r²SCAN+rVV10 predicts that methanol adsorbed on clean AlN(10-10) (coverage 1.08 per nm², reacted: split into CH3O (on Al) and H (on N), 1 O-H bond opened) (remark: not checked against measurements; other products may be lower) has an adsorption energy with surface reaction, referenced to the gas-phase molecule (exothermic negative) of -3.13 eV.

rev-vdW-DF2 predicts that GaEt3 adsorbed on bare Rh(111) (coverage 1.01 per nm², reacted: split into GaC2H5 (on Rh) and 2 × C2H5 (on Rh), 2 Ga-C bonds opened) (remark: the same calculation in r2SCAN+rVV10 missed its lab check; other products may be lower) has an adsorption energy with surface reaction, referenced to the gas-phase molecule (exothermic negative) of -2.98 eV.

rev-vdW-DF2//r²SCAN+rVV10 gives ClF3 at the H-terminated 4H-SiC(0001) surface, one H atom per topmost Si (coverage 1.02 per nm², reacted: split into FCl (unbound) and 2 × F (on Si), 2 Cl-F bonds opened) (remark: not checked against measurements; other products may be lower) an adsorption energy with surface reaction, referenced to the gas-phase molecule (exothermic negative) of -6.50 eV.

HSE06-D3//r²SCAN+rVV10 predicts that B2H6 adsorbed on bare monoclinic HfO2(-111) (coverage 0.76 per nm², reacted: 1 of its B on 1 O, 3 of its H on 1 Hf, 1 of its B on 1 Hf, rearranged, and in the adsorbate 1 B-H bond opened) (remark: not checked against measurements; other products may be lower) has an adsorption energy with surface reaction, referenced to the gas-phase molecule (exothermic negative) of -1.92 eV.

ωB97M-V//r²SCAN+rVV10 gives Si2H6 adsorbed on Si(100)-(2×1), with one F on each dimer atom (coverage 0.85 per nm², reacted: split into SiH4 (unbound) and SiH2F (with F from the surface, on Si), 1 Si-Si and 1 Si-H bonds opened and 1 Si-H bond formed) (remark: not checked against measurements; other products may be lower) an adsorption energy with surface reaction, referenced to the gas-phase molecule (exothermic negative) of -0.88 eV.

ωB97M-V//r²SCAN+rVV10 predicts that atomic O adsorbed on GaAs(110), with one OH on each top Ga and one H on each top As (coverage 0.74 per nm², reacted: OH (with H from the surface, on As)) (remark: not checked against measurements; the surface is metastable, as it has a lower form; other products may be lower) has an adsorption energy with surface reaction, referenced to the gas-phase molecule (exothermic negative) of -5.06 eV.

RPBE-D3//r²SCAN+rVV10 predicts that atomic F adsorbed on amorphous SiO2 with 2.1 OSiMe3 and 2.1 OH per nm² (coverage 0.69 per nm², reacted: on 1 Si, CH3 came loose from the slab, and in the surface 1 Si-C bond opened) (remark: not checked against measurements; one small patch, and a learned potential made the glass; the surface is metastable, as it has a lower form; other products may be lower) has an adsorption energy with surface reaction, referenced to the gas-phase molecule (exothermic negative) of -3.05 eV.

HSE06-D3//r²SCAN+rVV10 predicts that CF2 adsorbed on fluorinated rutile TiO2(110), with 5.2 terminal F and 5.2 bridging F per nm² (coverage 0.87 per nm², reacted: CF4 (with F2 from the surface, unbound)) (remark: not checked against measurements; electrons probably enter the slab's conduction band, so it's sensitive to the cell and method; depends on the slab's thickness; the surface is metastable, as it has a lower form; other products may be lower) has an adsorption energy with surface reaction, referenced to the gas-phase molecule (exothermic negative) of -1.17 eV.

RPBE-D3//r²SCAN+rVV10 gives B2H6 adsorbed on a bare amorphous InGaZnO4 slab (coverage 0.86 per nm², reacted: split into B2H5 (on O) and H (on O), 1 B-H bond opened) (remark: not checked against measurements; electrons probably enter the slab's conduction band, so it's sensitive to the cell and method; one small patch, and a learned potential made the glass; other products may be lower) an adsorption energy with surface reaction, referenced to the gas-phase molecule (exothermic negative) of -1.43 eV.

RPBE-D3//r²SCAN+rVV10 predicts that InEt3 adsorbed on bare β-Ga2O3(010) (coverage 0.73 per nm², reacted: split into InC4H10 (on O) and C2H5 (on Ga), 1 In-C bond opened) (remark: not checked against measurements; the surface is metastable, as it has a lower form; other products may be lower) has an adsorption energy with surface reaction, referenced to the gas-phase molecule (exothermic negative) of -3.10 eV.

rev-vdW-DF2//r²SCAN+rVV10 predicts that In(NMe2)3 adsorbed on hydroxylated wurtzite ZnO(10-10), with 3.0 terminal OH, 3.0 bridging OH and 3.0 H2O per nm² (coverage 0.75 per nm², reacted: InC6H20N3O (with H2O from the surface, on O and Zn)) (remark: not checked against measurements; counts from the monomer, though the vapour can be largely dimers; other products may be lower) has an adsorption energy with surface reaction, referenced to the gas-phase molecule (exothermic negative) of -2.13 eV.

rev-vdW-DF2 predicts that adsorbed Si2H6 on bare Ru(0001) (coverage 0.99 per nm², reacted: split into Si2H2 (on Ru) and 4 × H (on Ru), 4 Si-H bonds opened) (remark: the same calculation in r2SCAN+rVV10 missed its lab check) has an adsorption energy with surface reaction, referenced to the gas-phase molecule (exothermic negative) of -5.52 eV.